DFT results

[PBEsol] Rh2CoPb (space group I4/mmm, no. 139): density = 13.14 g/cm³, mean distance to the nearest neighbour = 2.724 Å, lattice constant a = 4.038 Å, lattice constant c = 7.313 Å, mean distance from the Pb site to its 12 nearest neighbours = 2.768 Å
[HSE06+D3] C6H12S2 (space group P-1, no. 2): density = 1.209 g/cm³, mean distance to the nearest neighbour = 1.171 Å, lattice constant a = 4.590 Å, lattice constant b = 9.480 Å, lattice constant c = 10.25 Å, mean distance from the S site to its first shell of neighbours = 1.712 Å